titanium monosilicide (TiSi) (Pnma, No. 62), [010](101) slip, between atomic planes 1.02 Å apart, axes b < c < a by DFT-r2SCAN -> length of the slip vector, b 3.631 Å